When a nanosheet of In<sub>3</sub>Ga<sub>3</sub>Se<sub>4</sub>Te<sub>2</sub> [Cm] (2 layers) is calculated with PBE+D3(BJ), the mean distance to the nearest neighbour is 2.568 Å, the height between the outermost atoms is 13.65 Å and the mean spacing of the layers is 8.270 Å.
We ran r²SCAN on Cs3KNa4Se4 [P-43m] and found that its formation energy is -1.1 eV/atom.
We ran PET-OMat-S (machine-learned potential) on PdNi<sub>2</sub> [C2/c] and found that its volume is 12 Å³/atom.
We ran r²SCAN on Zr<sub>3</sub>N<sub>2</sub>(0001) [R-3c] (7.8 Å film) (remark: doubtful: it includes the strain energy of another functional's geometry) and found that its surface energy is 2.6 J/m2.
When NbW [Cmme] is calculated with GGA-PBE, the lattice constant a is 3.226 Å, the lattice constant b is 4.570 Å, the lattice constant c is 9.201 Å, the density is 13.55 g/cm³, the mean distance to the nearest neighbour is 2.758 Å and the shortest distance between two atoms is 2.719 Å.
When InCu3O2 [R-3m] is calculated with LDA (remark: doubtful: it includes the strain energy of another functional's geometry), the formation energy is -0.5 eV/atom.
We ran revPBE on the (11-20) surface of CdZnPF [P-6m2] (6.1 Å film) (remark: doubtful: it includes the strain energy of another functional's geometry) and found that its surface energy is 0.2 J/m2.
When TiPdSi(110) [F-43m] (8.2 Å film) is calculated with GGA-PBEsol, the ionization potential is 4.2 eV.
When layered lithium niobite(11-20) (7.2 Å film) is calculated with r2SCAN+D3(BJ)-ATM, the electron affinity is 2.5 eV.
When GaAl<sub>2</sub>P<sub>3</sub>(010) [Imm2] (5.8 Å film) is calculated with PET-OMat-S (machine-learned potential), the surface energy is 1.0 J/m2.
We ran PBE+D3(BJ) on P substituting for S (next to 2 Pt and 1 Sn) in Sn2PtS2Se4 [Cm] (1 in 6) and found that its lattice constant a is 12.45 Å, its lattice constant b is 3.786 Å, its lattice constant c is 8.581 Å, its mean distance from the doped site to its 3 nearest neighbours is 2.479 Å and its change in volume per atom is -2.946 %.
When a nanosheet of AuGaS<sub>2</sub> [R3m] (4 layers) is calculated with PBEsol+D3(BJ) (remark: doubtful), the work function is 4.4 eV.
We ran HSE06@PBE on a (101) slab of LiMgN (lithium magnesium nitride) [P4<sub>2</sub>/mmc] (11.5 Å film) and found that its ionization potential is 4.1 eV.
We ran GGA-PBE on ordered Mg<sub>0.75</sub>Zn<sub>0.25</sub>O [P-43m] and found that its shear modulus (Hill average) is 45.98 GPa, its Young's modulus (Hill average) is 122.2 GPa and its energy of mixing from ZnO and MgO in the F-43m structure is -10.59 meV/atom.
When a neutral Se-on-Hg antisite defect (SeHg) in ordered Mg<sub>0.5</sub>Hg<sub>0.5</sub>Se [P3m1] (36-atom cell, from the pure elements) is calculated with LDA, the formation energy is 1.8 eV.
When the (110) surface of chalcopyrite LiInSe2 [I-42d] (6.3 Å film) is calculated with GGA-PBEsol, the ionization potential is 5.8 eV.